Simulation summary

hybrid DFT (HSE06) run on monoclinic ZrO2, Sc–Y complex (Sc_Zr–Y_Zr), charge -1, spin 1/2, about C1 symmetry, nucleus: O with 3 Zr at 2.06 to 2.18 Å, 2.68 Å from the atom with the most spin (remark: this charge is never the stable one) finished: net p spin on the atom (in its PAW sphere) = 0.048 electrons
DFT-PBEsol run on 8-formula-unit perovskite BaTiO3 cell containing 1 Sc in place of Ti and 1 H on interstitial sites, most stable configuration found, fully relaxed, P1 symmetry, pseudocubic a ≤ b ≤ c, clamped single-domain values at 0 K (remark: the same calculation in r2SCAN+rVV10 missed its lab check; functionals disagree over twofold along one direction; the cell is polar, so this may be a frozen ferroelectric's response) finished: lowest principal static permittivity = 31.5, middle principal static permittivity = 46.3, highest principal static permittivity = 78.4
r²SCAN+rVV10 run on uncovered monoclinic HfO2(-111), reaction Hf(NEtMe)4 → Hf(NEtMe)3* + NEtMe* (dissociative adsorption), periodic surface cell, 1.31 nm² (remark: this method missed its lab check on barriers; a higher saddle may lie on the way; a lower path may exist; crowded by its periodic images; the saddle covers only a later part of the step; the saddle covers only part of the step) finished: reverse barrier = 0.57 eV
RPBE//rev-vdW-DF2 run on the reaction Mo(CH3NCH2)(N(CH3)2)3* → Mo(N(CH3)2)3* + CH3NCH2* on Si-terminated Mo5Si3(110) (remark: further bonds break past the saddle) finished: activation barrier from the adsorbed reactant = 1.11 eV
r²SCAN with HSE06 band edges run on Zn4SeS3 (space group P-43m, #215), interstitial Ti, alloy with ordered site occupancies (remark: a lower state may be missing; such peaks were too low in GaN) finished: emission peak if radiative (hole capture at charge +1) = 1.42 eV
LAK on r²SCAN geometries run on amorphous In-Zn oxide (In:Zn = 1:3), O atom (bonded to 2 In and 2 Zn; 3.88 Å from the defect) at interstitial H (charge +1; as a hydroxyl; nearest metals Zn at 2.2 Å, Zn at 2.3 Å, Zn at 2.5 Å, Zn at 2.7 Å and Zn at 2.7 Å) (remark: such values missed their lab check; a learned potential made the glass) finished: quadrupole coupling C_Q of ¹⁷O = -3.00 MHz
HSE06 ΔSCF on r²SCAN+rVV10 geometries run on GaN(10-10) (clean surface), F atom (bonded to C; F-C 1.37 Å; one of 4 alike) of intact adsorbed hexafluorobutadiene, surface concentration Γ = 1.01 nm⁻² (remark: not checked against measurements) finished: core-level F 1s binding-energy shift (relative to F bonded to C in gaseous C4F6, F-C 1.31 Å) = -3.74 eV
HSE06 on r²SCAN geometries run on gallium zinc oxide (amorphous, 1 Ga per 2 Zn), Zn atom (bonded to 4 O at 1.89 to 2.00 Å), sample 7, generated by quenching, no defect introduced (remark: such values missed their lab check; a learned potential made the glass) finished: quadrupole coupling C_Q of ⁶⁷Zn = -9.9 MHz